Calculated properties

Crystal; Symmetry; System; Functional; Result
nickel gallium phosphide (Ni2GaP); -; (010)-cut slab, about 8 Å thick (on the ordered crystal's own axes), with Sb for the outermost P; PBEsol; "mean distance to the nearest neighbour 2.271 Å; height between the outermost atoms 8.797 Å; distance from a replaced site to the nearest atom of the rest of the film 2.545 Å"
intermetallic TiZn6; R-3m, no. 166; (0001) slab, 20.7 Å film; r²SCAN; "mean distance to the nearest neighbour 2.507 Å; distance between the film's outermost nuclei 18.99 Å; shortest distance between two atoms 2.428 Å"
intermetallic V3Cr; P4/mmm, no. 123; (1 1 0) slab, 4.1 Å film; r²SCAN; "mean distance to the nearest neighbour 2.336 Å; distance between the film's outermost nuclei 1.919 Å; shortest distance between two atoms 2.301 Å"
Sc4CoNi3; P4/mmm; (110) surface, 11.0 Å film; PBEsol; "mean distance to the nearest neighbour 2.599 Å; distance between the film's outermost nuclei 8.898 Å; shortest distance between two atoms 2.462 Å"
intermetallic CaRhBi; Pnma, no. 62; (0 1 0) slab, 7.0 Å film; r²SCAN; "mean distance to the nearest neighbour 2.773 Å; distance between the film's outermost nuclei 4.957 Å; shortest distance between two atoms 2.666 Å"
intermetallic SrCa2Ga2; I4/mmm, no. 139; (1 0 0) slab, 9.7 Å film; r²SCAN; "mean distance to the nearest neighbour 2.863 Å; distance between the film's outermost nuclei 7.809 Å; shortest distance between two atoms 2.331 Å"
MgCN2; P6_3/mmc, no. 194; (11-20) slab, 8.1 Å film; HSE06; "mean distance to the nearest neighbour 1.442 Å; distance between the film's outermost nuclei 6.633 Å; shortest distance between two atoms 1.214 Å"
intermetallic LaAg3In2; P6_3/mmc, no. 194; (10-10) slab, 12.4 Å film; r²SCAN; "mean distance to the nearest neighbour 2.928 Å; distance between the film's outermost nuclei 11.22 Å; shortest distance between two atoms 2.831 Å"